DFT results

Crystal & Space group & Case & Theory & Remark & Spin-up minus spin-down electron count in the atom's Voronoi cell [electrons] \\
\hline
diamond cubic Si & Fd-3m & interstitial vanadium (V, which isn't a vacancy), charge 0, spin 5/2, about Td symmetry, nucleus: Si with 4 Si at 2.36 Å, 6.09 Å from the atom with the most spin, mean of 24 alike & DD-PBE0 on HSE06 geometries & the ground state is unsure & 0.010 \\